Simulation summary

[r2SCAN meta-GGA] La dissolved in Cu: stacking-fault energy slope = -7.97 mJ/m² per at.%, stacking fault energy of the pure metal = 51.1 mJ/m², lattice volume expansion per solute atom = 22.4 Å³